Calculated properties

Compound, Symmetry, Theory, Remark, Result
antiperovskite InHo3N, -, r2SCAN+rVV10, 4f moments left out, magnetic moment 0.00 μB/atom
Bi2Mg2La, No. 164, r²SCAN, -, mean ε2 of the transitions between bands from 800 to 2500 nm 7.0; mean absorption of a small sphere in water from 700 to 1350 nm 7.09 μm² per μm³; mean absorption of a small sphere in water from 400 to 700 nm 10.4 μm² per μm³